Computed values

[ωB97M-V/C-PCM//B3LYP-D4] OH⁻-induced Si–N scission of Si(OSiH3)2(OH)-NHSiH3 (SiON cluster model) in water, 3 further explicit waters, etchant at 1 mol/L, associative path (remark: this method missed its lab check): Gibbs energy of the reactant complex relative to the separated reactants (25 °C) = -8.8 kJ/mol, Gibbs energy of the first transition state relative to the separated reactants (Si-O forms and H transfer, 25 °C) = 33.1 kJ/mol, Gibbs energy of the first intermediate relative to the separated reactants (adduct, 25 °C) = -7.6 kJ/mol, Gibbs energy of the second transition state relative to the separated reactants (H transfer, 25 °C) = 34.8 kJ/mol, Gibbs energy of the second intermediate relative to the separated reactants (adduct, 25 °C) = 29.0 kJ/mol, Gibbs energy of the product complex relative to the separated reactants (25 °C) = -44.5 kJ/mol
[r2SCAN ΔSCF] non-crystalline Ga-Zn oxide of metal composition Ga:Zn = 1:1, O atom (of a hydroxyl; neighbours Ga at 1.83 Å (which has 4 O), Zn at 2.00 Å (4 O); H at 1.035 Å; 1.04 Å from the defect) at interstitial H (charge +1; as a hydroxyl; nearest metals Ga at 2.3 Å, Zn at 2.3 Å, Ga at 2.4 Å, Ga at 2.6 Å and Zn at 2.8 Å) (remark: a learned potential made the glass; without the cell's charged background, about 0.2 eV higher per unit of positive charge): core-level O 1s binding-energy shift (relative to its element's mean in the defect-free film) = 1.05 eV
[RPBE//rev-vdW-DF2] AlH2(EtCp) adsorbed on Al/Co-terminated CoAl(110) (remark: the same calculation in rev-vdW-DF2 missed its lab check; some starts fell apart, so it may be short-lived): adsorption energy (negative if bound) = -1.93 eV, formation energy (against Al(s), CH4(g) and H2(g)) = 6.72 eV
[r2SCAN+rVV10] zinc-blende Al0.67Sc0.33N with charge-compensating vacancies on 2.08% of the cation sublattice and 2.08% of the N sublattice, stress-free, one quasi-random Al31Sc16N47 cell: mean Bader charge of Al = 2.48 e, mean Bader charge of Sc = 1.87 e, mean Bader charge of N = -2.27 e
[r2SCAN] beta-Ga2O3 [C2/m], Cr on Ga's site, on the Ga site with 4 O neighbours at a mean 1.84 Å, net spin 1 μB at charge +2 and 2 μB at charge +1, in a metastable form at charge +1 (remark: the host also self-traps holes; such energies were too low in their lab check): vertical photoionization energy (hole release from charge +2) = 1.72 eV
[r2SCAN] non-crystalline Ga-Zn oxide of metal composition Ga:Zn = 1:5, O atom (bonded to 1 Ga and 2 Zn; 3.21 Å from the defect) at interstitial H (charge -1; as H on metal; nearest metals Zn at 1.7 Å, Zn at 1.8 Å, Zn at 2.6 Å, Zn at 3.3 Å and Zn at 3.3 Å) (remark: not checked against measurements; a learned potential made the glass; usually not the lowest form at this charge; without the cell's charged background, about 0.2 eV higher per unit of positive charge; with the core hole its sign may differ): initial-state O 1s binding-energy shift (relative to its element's mean in the defect-free film) = -0.13 eV, initial-state O 1s binding-energy shift (relative to the same atom without the defect) = 0.04 eV
[RPBE-D3//r2SCAN+rVV10] butanal adsorbed on Si(100)-(2×1), with one OH and one H on each dimer, and every OH on the same side of the row, coverage 0.85 per nm², intact (remark: not checked against measurements; at best metastable, as a reacted form is lower in r2SCAN+rVV10): adsorption energy (negative if bound) = -0.57 eV
[r2SCAN] N-doped amorphous In-Zn-O (one N_O, In:Zn = 2:1), charge +1, as N bonded to an O, with O bonded to Zn at 1.92 Å, In at 2.23 Å, and N bonded to In at 2.21 Å, In at 2.21 Å, In at 2.25 Å (remark: a learned potential made the glass; in a larger cell the conduction band may take its electrons): O-N bond length = 1.501 Å, highest harmonic wavenumber of the defect's atoms, with the host held = 791 cm-1, Bader charge of that O = -0.89 e, Bader charge of that N = -0.88 e
[r2SCAN+rVV10] adsorption of HF on fluorinated wurtzite ZnO(0001) carrying 5.6 bridging F per square nanometre, coverage 0.92 per nm², intact (remark: the slab has an unscreened polarization field; a bond of the surface opens): deformation energy of the surface = 0.52 eV, deformation energy of the adsorbate = 0.44 eV, interaction energy of the deformed adsorbate and surface = -1.97 eV, nonlocal dispersion term of the adsorption energy = -0.09 eV, zero-point energy change on adsorption = 0.05 eV, highest harmonic wavenumber of the adsorbate = 1842 cm-1
[r2SCAN] polar orthorhombic (Pca21) HfO2 with Gd on 12.5% of the cation sites and compensating vacancies on 3.12% of the O sites, (111) film at +2% biaxial strain, one quasi-random Hf28Gd4O62 cell, single domain, axis 1 the long one and 3 along the polarization as counted from fluorite (remark: not checked against measurements; the polar phase is strongly distorted): elastic constant C11 = 282 GPa, elastic constant C22 = 356 GPa, elastic constant C33 = 362 GPa, elastic constant C23 = 124 GPa, elastic constant C13 = 92 GPa, elastic constant C12 = 117 GPa
[PBEsol] H-phase Ti2AlN (remark: not checked against measurements): electron-phonon coupling constant λ = 0.267, transport electron-phonon coupling constant λ_tr (along a) = 0.275, transport electron-phonon coupling constant λ_tr (along c) = 0.277, logarithmic average phonon energy ω_log = 34.7 meV
[r2SCAN + Landauer transport] junction of two fcc Rh(111) electrodes with 3.6 S atoms per nm² between them, listed from the bottom up, close-packed rows parallel, the two leads aligned (remark: this method missed its lab check on sharp joins of pure metals; an idealized interface; it has moments that may be an artifact): specific resistance = 0.294 fΩ m², mean electron reflection probability = 39.0 %, Landauer conductance per area = 1.325 ×10¹⁵ S/m²
[transition-state theory on optB88-vdW//r2SCAN+rVV10 (no better than guessing on published processes)] clean Ru(0001) compared with amorphous SiO2 with an OH density of 4.1 nm⁻², initial uptake of triethylaluminium after the inhibitor aniline (100 Pa; a full layer wherever it stays), precursor at 10 Pa (remark: r2SCAN+rVV10 missed its lab check on sticking probabilities; first steps on ideal surfaces, not a film's selectivity; one patch of a glass that a learned potential made; the slab has a lower form; this approach missed its lab check on selectivity; uptake on Ru(0001) is rough): log10 of the uptake rate on Ru(0001) over that on SiO2 (150 °C) = 0.0, log10 of the uptake rate on Ru(0001) over that on SiO2 (250 °C) = -0.1, log10 of the uptake rate on Ru(0001) over that on SiO2 (350 °C) = -0.8
[RPBE//r2SCAN+rVV10] bare cubic TaN(100), distorted, reaction Ru(dmpd)2 → C14H21Ru* + H* (by C-H scission, on the surface's metal atoms; Ru(dmpd)2 = bis(2,4-dimethylpentadienyl)ruthenium), 1.54 nm² cell (remark: r2SCAN+rVV10 missed its lab check on barriers; its electronic state is in doubt; other bonds change too; the ideal slab's distortion is peculiar to this cell): transition-state energy (relative to the separated reactants) = -0.88 eV
[r2SCAN+rVV10] amorphous SiO2 of ordinary density, built by bond switching, one Kr atom, at one cell's bottleneck, in a ring of 10 Si and 10 O atoms, centred 2.59 Å from the nearest atom of the undisturbed glass, closest contact Kr to O 2.85 Å (remark: the glass is a bond-switching model): length of the hop over the barrier = 6.8 Å, largest net move of an atom of the glass in the hop over the barrier = 0.2 Å, barrier of that single hop from its shallower side (at coarser settings) = 0.66 eV, barrier of that single hop from its deeper side (at coarser settings) = 0.77 eV
[DD-r2SCAN] monoclinic ZrO2 [P21/c], Os on Zr's site, net spin 0 μB at charge -2 and 1 μB at charge -3, in a metastable form at charge -2 (remark: a lower electronic state was found; one charge is never the lowest (negative U); the host also self-traps holes; such values missed their lab check): vertical emission energy if radiative (hole capture at charge -3) = 2.99 eV
[r2SCAN+rVV10//rev-vdW-DF2] reaction Mo(PhEt)2* + O* → Mo(cyclo[C(CHCH3)CHCHCHCHCH])(PhEt)* + OH* on Mo(321), PhEt: ethylbenzene (remark: this method puts whole depositions too far uphill; close to its periodic image, so may depend on the cell's size): reaction energy (each species adsorbed separately) = -0.09 eV
[PBEsol + Boltzmann transport with a constant relaxation time] Pt2Ga3 [P-3m1], r2SCAN structure (remark: the same calculation in r2SCAN missed its lab check on Hall coefficients for a constant mean free path): ordinary weak-field Hall coefficient at 295 K (negative if electron-like) (field along a) = 6.58 ×10⁻¹⁰ m³/C, ordinary weak-field Hall coefficient at 295 K (negative if electron-like) (field along c) = 4.73 ×10⁻¹⁰ m³/C, ordinary weak-field Hall coefficient at 295 K (negative if electron-like) (averaged over directions) = 5.96 ×10⁻¹⁰ m³/C
[scalar-relativistic MP2] single gas-phase pair of neutral S and Sc atoms, lowest electronic state found, relative to the separate atoms (remark: not checked against measurements): interaction energy (1 Å apart) = 74.53 eV, interaction energy (1.2 Å apart) = 31.17 eV, interaction energy (1.3 Å apart) = 19.54 eV, interaction energy (1.5 Å apart) = 5.739 eV, interaction energy (1.6 Å apart) = 1.641 eV, interaction energy (1.8 Å apart) = -3.067 eV
[PBEsol on HSE06 geometries] SiO2-covered Si(110), Si vacancy (charge -1; spin moment 1 μB; 6.7 Å into the Si from the interface; nearest its centre are Si at 1.9 Å, Si at 1.9 Å and Si at 2.1 Å) in a stack (remark: atoms' shifts narrowly missed their lab check; one small model of the interface): initial-state Si 2p binding-energy shift caused by the defect (mean over 2 atoms 1.9 Å from the defect's centre) = 0.29 eV, initial-state Si 2p binding-energy shift caused by the defect (one atom 2.1 Å from the defect's centre) = -0.64 eV, initial-state Si 2p binding-energy shift caused by the defect (one atom 2.2 Å from the defect's centre) = -0.42 eV, initial-state Si 2p binding-energy shift caused by the defect (one atom 3.4 Å from the defect's centre) = -0.07 eV, initial-state Si 2p binding-energy shift caused by the defect (one atom 3.5 Å from the defect's centre) = 0.06 eV, initial-state Si 2p binding-energy shift caused by the defect (mean over 2 atoms 3.8 Å from the defect's centre, the 3rd highest in value of 3 sorts there) = -0.43 eV
[rev-vdW-DF2] the reaction Co(Me-amd)2* + H* → Co(Me-amd)* + HMe-amd* on Si-terminated CoSi2(111), HMe-amd: N,N'-dimethylacetamidine, Me-amd: N,N'-dimethylacetamidinate (remark: this method missed its lab check): activation barrier from the separately adsorbed reactants = 0.78 eV
[transition-state theory on rev-vdW-DF2//r2SCAN+rVV10] pristine Ru(0001), reaction C4H9S* + NH3 → BuSH + NH2* at a full inhibitor layer of butanethiol (bound by BuSH → C4H9S* + ½ H2; 5.7 per nm²), 1.57 nm² cell, gas at 10 Pa (remark: r2SCAN+rVV10 missed its lab check on layers' densities and losses): Arrhenius activation energy of desorption of the gaseous product (250 °C) = 0.64 eV, log10 of the rate constant of desorption of the gaseous product in s⁻¹ (250 °C) = 12.9
[r2SCAN+rVV10] Ir(111) surface carrying 1.3 adsorbed nitrogen atoms per nm², with no termination before adsorption, removal of one surface atom as Ir(g), 0.76 nm² cell (remark: not checked against measurements; an upper bound): removal energy (at the easiest site found, with any ligands taken from the surface) = 9.43 eV
[LAK on r2SCAN geometries] amorphous InGaZnO_x (In/Ga/Zn molar ratio 10/1/1), O atom (bonded to 3 In and 1 Zn; 2.59 Å from the defect) at interstitial H (charge -1; as H on metal; nearest metals In at 2.0 Å, In at 2.0 Å, In at 2.5 Å, In at 3.0 Å and Zn at 3.1 Å) (remark: such values missed their lab check; a learned potential made the glass; usually not the lowest form at this charge): quadrupole coupling C_Q of ¹⁷O = -2.53 MHz